DFT results

crystal	symmetry	case	method	remark	result
Si	Fd-3m	under a constant hydrostatic pressure of 8 GPa, in tension along [100], other stresses relaxed, stress and strain counted from the hydrostatic state	DFT (r2SCAN)	past the first instability in r2SCAN	d(Si–Si) (most elongated Si–Si bond, tensile strain ε = 22.5%) 2.409 Å; d(Si–Si) (most elongated Si–Si bond, tensile strain ε = 23.8%) 2.412 Å; d(Si–Si) (most elongated Si–Si bond, tensile strain ε = 25%) 2.414 Å; d(Si–Si) (most elongated Si–Si bond, tensile strain ε = 26.2%) 2.414 Å; d(Si–Si) (most elongated Si–Si bond, tensile strain ε = 27.5%) 2.412 Å
CuAu-type BiLi	-	r2SCAN-relaxed structure	LAK	-	vF (Fermi-surface average) 15.9 ×10⁵ m/s
3C-SiC (F-43m) with In on 1.56% of the C sites (7.6×10²⁰ cm⁻³)	-	periodic array of neutral dopants, at the undoped r2SCAN lattice, no spin-orbit coupling	LAK on r²SCAN geometries	not checked against measurements	calculated mean energy of the majority-spin In p level in the gap (above the valence band edge) 1.45 eV; calculated bottom of the majority-spin In p level in the gap (above the valence band edge) 1.09 eV; calculated top of the majority-spin In p level in the gap (above the valence band edge) 1.72 eV; degree of filling of the majority-spin indium p level in the forbidden gap 100 %; share on In of the majority-spin In p level in the gap 32 %
reaction Ru(CH2CHCHCH2)(PhEt)* → Ru(CH2CHCHCH2)* + PhEt* on Ru(0001) precovered with 7.5 H per nm²	-	1.59 nm² cell, PhEt: ethylbenzene	harmonic transition-state theory on RPBE//rev-vdW-DF2	the barrier may be far too high, as the path may not begin at the reactant's lowest pose; may be too fast, as any rise to the separated fragments isn't counted	200 °C forward rate constant, log10(k/s⁻¹) 6.7; 300 °C forward rate constant, log10(k/s⁻¹) 7.7; 400 °C forward rate constant, log10(k/s⁻¹) 8.5; common logarithm of the reaction probability per surface collision from the gas phase at 300 °C, layer blocking not included -8.2